{"formula": "LiGaSeS", "sg": "I212121, No. 24", "xc": "HSE06 hybrid DFT", "mean nearest-neighbour (NN) distance of selenium for a coordination number of 4 [Å]": 2.468}